Simulation summary

Zr3NiIr2Ga2Al [Amm2]
functional: r2SCAN
Bader volume averaged over Zr sites: 13.3 Å³
Bader volume averaged over Ni sites: 18.5 Å³
Bader volume averaged over Ir sites: 25.5 Å³
Bader volume averaged over Ga sites: 16.0 Å³
Bader volume averaged over Al sites: 8.9 Å³

Sn3GeBr8 [R-3m]
functional: r2SCAN+rVV10
Bader volume averaged over Sn sites: 23.4 Å³
Bader volume averaged over Ge sites: 18.0 Å³
Bader volume averaged over Br sites: 37.7 Å³

Mn5CrO8 [C2/m]
functional: r2SCAN+U
Bader volume averaged over Mn sites: 9.5 Å³
Bader volume averaged over Cr sites: 7.8 Å³
Bader volume averaged over O sites: 12.5 Å³

YbAu3 [Pmmn]
functional: r2SCAN
Bader volume averaged over Yb sites: 14.1 Å³
Bader volume averaged over Au sites: 21.5 Å³